Task: estimate the HISS result for W_Ga near the a-Al<sub>2</sub>O<sub>3</sub>/a-InGa<sub>3</sub>Zn<sub>2</sub>O<sub>8</sub> interface (within non-crystalline InGa<sub>3</sub>Zn<sub>2</sub>O<sub>8</sub>, 6.3 Å from interface no. 1) (remark: one site in one model; the glass itself may hold the carrier; the same calculation in HSE06 missed its lab check).
Answer: trap energy E<sub>T</sub> − E<sub>V</sub> for the +2/+1 transition, with respect to the a-InGa<sub>3</sub>Zn<sub>2</sub>O<sub>8</sub> valence band 3.40 eV